First-principles data

[r2SCAN meta-GGA] Ga₈Pt₃Tm₃(031) slab [Immm, No. 71]: surface energy = 1.4 J/m²